PBEsol+DMFT gives intermetallic RhCoAl in Fmmm, no. 69 a highest long-lived on-site d-electron moment in the paramagnetic (PM) phase of 1.158 μB, a maximum equal-time d-shell moment of 1.746 μB and a m*/m_band of 2.852.